low-density non-crystalline InGaZnO<sub>4</sub> (mass density 5.53 g/cm³), O atom (bonded to 1 In and 2 Zn; 3.63 Å from the defect) at interstitial H (charge +1; as a hydroxyl; nearest metals In at 2.6 Å, Zn at 2.7 Å, In at 2.8 Å, Ga at 3.0 Å and In at 3.1 Å) / LAK on r2SCAN geometries (remark: such values missed their lab check; a learned potential made the glass; the sign means little, as η is near 1) / C_Q (e²qQ/h) of ¹⁷O 4.73 MHz